Simulation summary

When RbBrCl2 (R-3m) (+2% biaxial strain in the (0001) plane) is calculated with DFT-HSE06 (remark: doubtful), the hole effective mass mh* harmonically averaged over directions is 2.429 m_0.
We ran AM05 on layered hexagonal MoMgN2 and found that its computed energy band gap is 0.73 eV.
We ran DFT (LDA) on HgGeTe (P3m1) (remark: without LO-TO splitting) and found that its highest phonon wavenumber at q = 0 (without LO–TO splitting) is 153 cm⁻¹.
We ran DFT (LDA) on C2H12N12O4 (C2/c) (at 4 GPa) and found that its electron band mass is 8.72 m_0.
We ran MACE-MPA-0 (machine-learned potential) on Al4Cu2Ni (Cmmm) and found that its V/N is 14.0 Å3/atom.
When Ir6AgPt (P4/mmm) is calculated with DFT-r2SCAN, the V/N is 14.6 Å3/atom.
We ran DFT-PBEsol on Cd2ZnV (P4/mmm) and found that its electronic density of states near the Fermi level (within about 0.4 eV) is 0.692 states/eV per atom.
When Ga2MgSiO6 (R3) is calculated with SevenNet-0 (machine-learned potential), the V/N is 9.5 Å3/atom.
We ran TM on Ti2Al2O7 (C2/c) (6 GPa) (remark: doubtful) and found that its hole effective mass mh* harmonically averaged over directions is 2.732 m_0.
We ran DFT-PBEsol on UPtSb (P63/mmc) (remark: doubtful: this method may have relaxed the cell to another structure than the given one) and found that its lowest optical phonon frequency at Γ (imaginary shown as negative) is 64.97 cm⁻¹.
We ran DFT-PBEsol on Sn7Gd3 (Cmmm) and found that its speed of sound (longitudinal, polycrystalline) is 3.657 km/s, its transverse elastic wave velocity in the polycrystal is 2.100 km/s and its θD from the mean sound velocity is 236.4 K.
We ran DFT-PBEsol on CsIF6 (R-3m) and found that its onset of the high-absorption region (α ≥ 10/μm) is 3.958 eV, its spectral reflectance at 589 nm is 7.629 %, its refractive index at a wavelength of 589 nm is 1.763, its optical extinction coefficient at a wavelength of 589 nm is 0.000, its refractive index at a wavelength of 193 nm is 2.021 and its optical extinction coefficient at a wavelength of 193 nm is 0.750.
We ran DFT-PBEsol on FeMn (Cmme) and found that its V/N is 10.7 Å3/atom.
When Pd2Rh7Ni (C2) is calculated with DFT-HSE06, the electronic density of states near the Fermi level (within about 0.2 eV) is 0.571 states/eV per atom, the spin polarisation near the Fermi level is -51.02 % and the largest on-site spin moment is 1.443 μ_B.
We ran HSE03 on CoNi5 (Amm2) and found that its electronic density of states near the Fermi level (within about 0.2 eV) is 0.423 states/eV per atom, its spin polarisation near the Fermi level is -49.71 % and its largest on-site spin moment is 2.162 μ_B.
We ran DFT-PBEsol on Mg2GdPt9 (R-3m) and found that its mass density is 15.66 g/cm3, its avg. NN distance rNN is 2.723 angstrom, its length of lattice vector a is 5.261 angstrom, its c is 26.03 angstrom and its average first-shell bond length around the Pt site is 2.655 angstrom.